{"compound": "CoNi2Cd", "space_group": "No. 123", "method": "PBEsol", "lowest optical phonon at the zone centre (negative if imaginary) [cm⁻¹]": 109.7}
{"compound": "Ta2Pd", "space_group": "No. 140", "method": "EAM (force field)", "remark": "without LO-TO splitting", "highest zone-center phonon [cm⁻¹]": 253}
{"compound": "Fe3Al5", "space_group": "No. 123", "method": "LDA", "computed band gap [eV]": 0.00}
{"compound": "V2SnPt2S10", "space_group": "Cm", "method": "HSE06+D3(BJ)", "largest spin moment on one atom [μB]": 1.376}
{"compound": "MgAg6Al", "space_group": "P4/mmm", "method": "HSE06", "density of states within about 0.2 eV of the Fermi level [states/eV per atom]": 0.267}
{"compound": "Ba2CuAgSb2", "space_group": "No. 187", "system": "uniaxial strain ε = +2% along [11-20]", "method": "r²SCAN", "lattice constant c [Å]": 9.382, "density [g/cm³]": 6.167, "mean distance to the nearest neighbour [Å]": 3.014, "shortest distance from Ag to its first shell of neighbours [Å]": 2.746, "longest distance from Ag to its first shell of neighbours [Å]": 2.768, "mean transverse strain [%]": -0.514}
{"compound": "Fe3Al2Sn", "space_group": "No. 164", "method": "HSE06", "density of states within about 0.2 eV of the Fermi level [states/eV per atom]": 0.287, "spin polarisation near the Fermi level [%]": -34.18, "largest spin moment on one atom [μB]": 2.438}
{"compound": "Ba3CoC4", "space_group": "No. 12", "method": "PBEsol", "lowest optical phonon at the zone centre (negative if imaginary) [cm⁻¹]": 61.88}
{"compound": "Zr3Pt4Sb4", "space_group": "No. 121", "method": "LDA", "electron effective mass [electron masses]": 0.34}
{"compound": "Cu3Ag6In2", "space_group": "No. 12", "method": "HSE12s+SOC", "computed band gap [eV]": 0.00}
{"compound": "LaNd2SnO", "space_group": "No. 123", "system": "+2% biaxial strain parallel to (001)", "method": "HSE06", "remark": "doubtful: the run may have ended in a false, metastable or unconverged electronic or spin state", "density of states within about 0.2 eV of the Fermi level [states/eV per atom]": 0.826, "spin polarisation near the Fermi level [%]": 47.56, "largest spin moment on one atom [μB]": 3.185, "energy relative to the unstrained cell [meV/atom]": 54.98}
{"compound": "InSbSSe2", "space_group": "P3m1", "system": "+1% uniaxial strain along [11-20]", "method": "r²SCAN+rVV10", "onset of strong absorption (10 per μm) [eV]": 1.751, "reflectance at 589 nm [%]": 48.31, "refractive index at 589 nm": 4.615, "extinction coefficient at 589 nm": 2.045, "refractive index at 193 nm": 1.079, "extinction coefficient at 193 nm": 1.625}
{"compound": "LaCu2O4", "space_group": "No. 88", "method": "vdW-DF-cx+U", "density of states within about 0.4 eV of the Fermi level [states/eV per atom]": 0.407, "spin polarisation near the Fermi level [%]": 9.22, "largest spin moment on one atom [μB]": 0.191}
{"compound": "tricesium hexafluoroaluminate", "space_group": "No. 87", "method": "PET-MAD-S 1.6 (machine-learned potential)", "formation energy [eV per atom]": -3.43}
{"compound": "Co2Pt7", "space_group": "No. 162", "method": "r²SCAN", "density of states within about 0.2 eV of the Fermi level [states/eV per atom]": 0.792, "spin polarisation near the Fermi level [%]": -26.41, "largest spin moment on one atom [μB]": 2.206}
{"compound": "As2S2Se", "space_group": "R3m", "method": "HSE06+D3", "computed band gap [eV]": 1.20, "observed": "As2S2Se (amorphous): optical gap 2.1 eV"}
{"compound": "Lu2N", "space_group": "No. 186", "method": "PET-OMat-S (machine-learned potential)", "shear modulus (Hill average) [GPa]": 35.21, "Young's modulus (Hill average) [GPa]": 92.27, "elastic constant C11 [GPa]": 166.8, "elastic constant C12 [GPa]": 52.01, "elastic constant C13 [GPa]": 32.06, "elastic constant C33 [GPa]": 164.3}
{"compound": "VSeS", "space_group": "No. 166", "method": "rev-vdW-DF2", "density of states within about 0.4 eV of the Fermi level [states/eV per atom]": 0.649, "spin polarisation near the Fermi level [%]": 2.70, "largest spin moment on one atom [μB]": 0.467}
{"compound": "Hf7AlN2", "space_group": "Fm-3m", "method": "r²SCAN", "density [g/cm³]": 12.28, "mean distance to the nearest neighbour [Å]": 2.410, "lattice constant a [Å]": 8.902, "mean distance from the Hf site to its first shell of neighbours [Å]": 2.686}
{"compound": "NbNi5Mo6", "space_group": "No. 71", "method": "PBEsol", "volume [Å³ per atom]": 13.5}
{"compound": "C3H7PO2", "space_group": "No. 2", "system": "at 2 GPa", "method": "HSE06+D3", "lattice constant a [Å]": 5.464, "lattice constant b [Å]": 6.319, "lattice constant c [Å]": 7.456, "density [g/cm³]": 1.500, "mean distance to the nearest neighbour [Å]": 1.200, "shortest distance from H to its first shell of neighbours [Å]": 1.087}
{"compound": "La2YO2", "space_group": "No. 139", "method": "MACE-MPA-0 (machine-learned potential)", "formation energy [eV per atom]": -2.20}
{"compound": "FePt6Ag", "space_group": "I4/mmm", "method": "PBEsol", "volume [Å³ per atom]": 14.8}
{"compound": "USi3", "space_group": "Pm-3m", "system": "+1% biaxial strain in the (001) plane", "method": "r²SCAN", "density of states within about 0.2 eV of the Fermi level [states/eV per atom]": 0.698, "mean Fermi velocity [10⁵ m/s]": 4.447, "energy relative to the unstrained cell [meV/atom]": 2.799, "mean in-plane stress, positive in tension [GPa]": 2.633}